r2SCAN+D3(BJ) run on tetragonal Ag8Y (110) surface (space group I4/mmm, No. 139), slab thickness = 6.2 Å finished: electronic density of states near the Fermi level (within about 0.2 eV) = 0.370 states/eV per atom
HSE06 run on monoclinic Cu7Rh3 (110) surface (space group C2/m, No. 12), slab thickness = 14.1 Å finished: electronic density of states near the Fermi level (within about 0.2 eV) = 0.461 states/eV per atom
PBEsol run on rock-salt CrN (001) surface (space group Fm-3m, No. 225), slab thickness = 6.1 Å (remark: not the ground state) finished: electronic density of states near the Fermi level (within about 0.2 eV) = 0.789 states/eV per atom, spin polarization near the Fermi level = 38.95 %, highest spin moment of any atom = 1.939 μ_B
r2SCAN run on rhombohedral Y4C2Te (11-20) surface (space group R-3m, No. 166), slab thickness = 7.4 Å finished: electronic density of states near the Fermi level (within about 0.2 eV) = 0.275 states/eV per atom
r2SCAN run on BiRu2Sc, film, in (110) orientation,, ca. 9 Å thick, outermost ruthenium exchanged for osmium finished: electronic density of states near the Fermi level (within about 0.2 eV) = 0.708 states/eV per atom
r2SCAN run on TaNb3Ru4 (space group P4/mmm) finished: electronic density of states near the Fermi level (within about 0.2 eV) = 0.861 states/eV per atom
BEEF-vdW run on Sr4Sb2N, film, in (100) orientation,, slab thickness of about 10 Å, indexed in the ordered cell, Sb atoms nearest the surface replaced with Bi finished: electronic density of states near the Fermi level (within about 0.2 eV) = 1.047 states/eV per atom
HSE06 run on InSe, film, in (001) orientation,, ca. 9 Å thick, outermost indium exchanged for lead finished: electronic density of states near the Fermi level (within about 0.2 eV) = 0.234 states/eV per atom
rev-vdW-DF2 run on tetragonal MoNb5Ti2 (100) surface (space group I4/mmm, No. 139), slab thickness = 4.6 Å finished: electronic density of states near the Fermi level (within about 0.2 eV) = 1.431 states/eV per atom
r2SCAN+rVV10 run on monoclinic Ag2Pd5 (001) surface (space group C2/c, No. 15), slab thickness = 10.7 Å finished: electronic density of states near the Fermi level (within about 0.2 eV) = 1.444 states/eV per atom
optB88-vdW run on La2Pt3NiIn2 (space group P3m1), (11-20) surface, 9.1 Å film finished: electronic density of states near the Fermi level (within about 0.2 eV) = 0.518 states/eV per atom
HSEsol run on YZnSn2 (space group P4/nmm), (100) surface, 6.5 Å film finished: electronic density of states near the Fermi level (within about 0.2 eV) = 0.500 states/eV per atom
HSE12s run on tetragonal PdBaGe3 (100) surface (space group I4mm, No. 107), slab thickness = 9.1 Å (remark: doubtful) finished: electronic density of states near the Fermi level (within about 0.2 eV) = 0.335 states/eV per atom
r2SCAN run on Fe5Co3PdNi (space group P4mm) (remark: doubtful: it relaxed to a cell whose proportions differ from the given one's by over 8%) finished: electronic density of states near the Fermi level (within about 0.2 eV) = 0.707 states/eV per atom, spin polarization near the Fermi level = -63.20 %, Hill shear modulus = 64.82 GPa, modulus of elasticity (Hill average) = 174.4 GPa, elastic tensor component C11 = 237.6 GPa, elastic tensor component C12 = 144.5 GPa
r2SCAN run on tetragonal AuNi2Hf2 (100) surface (space group P4/mbm, No. 127), slab thickness = 10.4 Å finished: electronic density of states near the Fermi level (within about 0.2 eV) = 0.583 states/eV per atom
HSE06 run on tetragonal Cu8Ti (space group I4/mmm, No. 139) finished: electronic density of states near the Fermi level (within about 0.2 eV) = 0.486 states/eV per atom